Crystal	System	Functional	Remark	Result
aqueous reaction with reactants H2O and Ge(OH)3(SGeH3) and products Ge(OH)4 and SH(GeH3)	non-ionized species at 1 mol·L⁻¹ in pure water, solvent not modeled explicitly	PBE0-D3(BJ)/SMD//B3LYP-D4	checked against only a few measurements	change in Gibbs energy on reaction at 25 °C 8.8 kJ mol⁻¹
the aqueous reaction HF + [Si(OH)3(OB(OH)3)]⁻ → [B(OH)4]⁻ + SiF(OH)3	undissociated molecules at 1 mol/L in pure water, no explicit solvent	ωB97M-V/SMD//B3LYP-D4	ωB97M-V favors borates' fluorination far too much, to judge by measurements; the continuum hydrates HF too weakly; continuum solvation is poor at so high a charge	change in Gibbs energy on reaction at 25 °C -22.9 kJ mol⁻¹; electronic energy change of the reaction -8.0 kJ mol⁻¹
aqueous reaction with reactants H2O2 and GeH(GeH3)2(SiH3) and products H2O and GeH(GeH3)2(OSiH3)	non-ionized species at 1 mol·L⁻¹ in pure water, solvent not modeled explicitly	DLPNO-CCSD(T)/CBS//B3LYP-D4 plus ωB97M-V/SMD solvation	checked against only a few measurements	change in Gibbs energy on reaction at 25 °C -420.2 kJ mol⁻¹
the aqueous reaction H2O + GeH2(GeH3)2 → GeH4 + GeH2(OH)(GeH3)	undissociated molecules at 1 mol/L in pure water, no explicit solvent	ωB97M-V/C-PCM//B3LYP-D4	checked against only a few measurements	change in Gibbs energy on reaction at 25 °C 9.5 kJ mol⁻¹
aqueous process yielding Si(OH)2(OSiH3)(OS(O)2(OH)) + SiH3(OH) from H2SO4 + Si(OH)2(OSiH3)2	non-ionized species at 1 mol·L⁻¹ in pure water, solvent not modeled explicitly	ωB97M-V/C-PCM//B3LYP-D4	checked against only a few measurements	change in Gibbs energy on reaction at 25 °C 21.3 kJ mol⁻¹
reaction Si(OH)(NH2)3 + H3PO4 → NH3 + Si(OH)(NH2)2(OP(O)(OH)2) in water	non-ionized species at 1 mol·L⁻¹ in pure water, solvent not modeled explicitly	ωB97M-V/C-PCM//B3LYP-D4	checked against only a few measurements	change in Gibbs energy on reaction at 25 °C -68.4 kJ mol⁻¹
aqueous reaction with reactants HF and Si(OH)(NHSiH3)3 and products SiH3(NH2) and SiF(OH)(NHSiH3)2	non-ionized species at 1 mol·L⁻¹ in pure water, solvent not modeled explicitly	LC-ωPBE-D3(BJ)/SMD//B3LYP-D4	checked against only a few measurements; the continuum hydrates HF too weakly	change in Gibbs energy on reaction at 25 °C -66.6 kJ mol⁻¹
aqueous reaction HF + H14Si9 (SMILES [SiH2]1[SiH]2[SiH2][SiH]3[SiH2][SiH]1[SiH2][SiH]3[SiH2]2) → H15FSi9 (SMILES F[SiH]1[SiH2][SiH]2[SiH2][SiH]([SiH3])[SiH2][SiH]1[SiH2]2)	non-ionized species at 1 mol·L⁻¹ in pure water, solvent not modeled explicitly	r2SCAN-D4/SMD//B3LYP-D4	checked against only a few measurements; the continuum hydrates HF too weakly	change in Gibbs energy on reaction at 25 °C -63.9 kJ mol⁻¹